| crystal | space group | system | theory | remark | result | expt. |
|---|---|---|---|---|---|---|
| TlHS | I4/m | - | HSE06 | - | E$_{f}$ -0.2 eV per atom | - |
| Li$_{3}$NiNCl | Imm2 | - | r²SCAN | - | largest local moment 0.05 μ_B; J$_{s}$ 0.01 T; abs((N_↑ − N_↓)/(N_↑ + N_↓)) at E$_{F}$ 2 % | - |
| wurtzite MgS | P6$_{3}$mc | - | r2SCAN+rVV10 | - | low-frequency dielectric constant 6 | MgS (rock salt, Fm-3m): static permittivity 11 |
| Cs2UO4 | I4/mmm | temperature: 300 | Boltzmann equation in PET-OMat, on a structure that the potential relaxed and DFT didn't | - | average lattice thermal conductivity at 300 K from the Boltzmann transport equation with a machine-learned potential 3.20 W/(m·K); MLIP-BTE lattice thermal conductivity κ$_{L}$ in the best-conducting direction at 300 K 4.39 W/(m·K); lattice thermal conductivity along the least conductive direction at 300 K (BTE, machine-learned potential) 0.84 W/(m·K); anisotropy factor κ$_{lat}$(max)/κ$_{lat}$(min) at T = 300 K from the BTE with MLIP force constants 5.25; κ$_{L}$,avg (300 K, isotopically pure, BTE, MLIP) 3.22 W/(m·K); phonon ⟨Γ/ω⟩ at 300 K (MLIP, BTE) 3.3 % | - |
| Li3OCl | Pm-3m | - | r2SCAN+rVV10 | - | calculated density 2.13 g cm⁻³; energy above the lowest-energy combination of other phases 24 meV per atom; cohesive energy of the solid 3.83 eV per atom | - |
| KHf$_{3}$Bi$_{5}$ | R3m | - | r2SCAN+rVV10 | - | total magnetic moment per atom 0.0 Bohr magnetons per atom | - |
| Hg$_{2}$GeS$_{4}$ | P-42m | - | HSE06 | - | calculated lowest direct bandgap 1.91 eV | - |
| PtGa | P2$_{1}$3 | - | phonons alone in r2SCAN, at 300 K | - | electron mean free path λ at 300 K (r2SCAN) 10.3 nm | - |
| CsBrO$_{3}$ | R3m | - | HSE06 | without LO-TO splitting | highest phonon wavenumber at q = 0 (without LO–TO splitting) 847 cm^-1 | - |
| CsLiHgS$_{2}$ | I-4m2 | - | r2SCAN+rVV10 | - | cell volume per atom 25 Å³/atom | - |
| ZnGa$_{2}$TiN$_{4}$ | Pmn2$_{1}$ | temperature: 300 | r²SCAN | - | lattice thermal conductivity along the most conductive direction at 300 K (BTE, r2SCAN) 58.41 W/(m·K); isotope-pure κ$_{ph}$ at T = 300 K, averaged over directions (BTE, r2SCAN) 57.29 W/(m·K); Γ$_{4ph}$/Γ$_{total}$ of heat-carrying phonons at 300 K (r2SCAN, BTE) 4 %; κ-weighted median phonon MFP (r2SCAN, BTE, 300 K) 321.1 nm | - |
| Ba$_{3}$HfO$_{5}$ | Pmm2 | - | r²SCAN | - | cell volume per atom 18 Å³/atom | - |
| LiBe$_{2}$BS$_{4}$ | I-4 | - | r2SCAN, an upper bound | - | potential well depth ΔE of the polar state 0.0 meV per atom; polarization switching barrier 0.0 meV per atom | - |
| PmRu2P2 | I4/mmm | - | PBEsol, fully quasi-harmonic | - | mean linear thermal expansion coefficient at 300 K (full QHA, PBEsol) 10.1 10⁻⁶/K | - |
| Ba$_{3}$Sn$_{2}$S | Cmmm | - | r²SCAN | - | cell volume per atom 38 Å³/atom | - |
| LiPt2Ga | I4/mmm | - | r²SCAN | - | calculated density 14.26 g cm⁻³; cohesive energy of the solid 4.74 eV per atom; DOS at E$_{F}$ 0.202 per eV per atom | - |